Calculated properties

scalar-relativistic r²SCAN predicts that an isolated pair of neutral Co and Ir atoms (lowest electronic state found, relative to the separate atoms) (remark: not checked against measurements; r2SCAN's free Co atom has a configuration that isn't the lowest in CCSD(T); lacks spin-orbit coupling, which matters here) has an interaction energy at a separation of 1 Å of 139.3 eV, an interaction energy at a separation of 1.1 Å of 82.59 eV, an interaction energy at a separation of 1.2 Å of 48.75 eV, an interaction energy at a separation of 1.3 Å of 28.27 eV, an interaction energy at a separation of 1.4 Å of 15.88 eV and an interaction energy at a separation of 1.5 Å of 8.088 eV.

HSE06 ΔSCF gives an O atom (bonded to 4 Al at 1.81 to 2.03 Å; 1.6 Å into the amorphous Al2O3 from the interface) in a stack of amorphous ZrO2 on amorphous Al2O3 (remark: atoms' shifts narrowly missed their lab check; one small model of the interface; includes this model's interface dipole) a ΔBE(O 1s) vs. the amorphous ZrO2 interior mean of 0.98 eV.

r²SCAN+rVV10 gives the reaction Al(CH3)* + F* + Al(CH3)3(g) → Al(CH3)2* + AlF(CH3)2(g) at a top Al atom (originally bonded to 4 F and 2 O) on amorphous AlOF (in a rebuilt form of the surface, 1.39 nm² cell) (remark: not checked against measurements; a state may be metastable; one site of one small amorphous model) a ligand uptake energy (negative = exothermic) of 0.83 eV.

RPBE gives a near-interface N dangling bond back-bonded to three Ga atoms in Al2O3/Al0.25Ga0.75N(0001) (1.0 Å into the Al0.25Ga0.75N from interface 2, the N face, (000-1), of Al0.25Ga0.75N against Al2O3, total charge 0, reaction: N• + H2 → N-H + H) (remark: one path at one site in one model; a doubtful saddle; no saddle lies above both ends; not checked against measurements) a reverse energy barrier of 0.57 eV.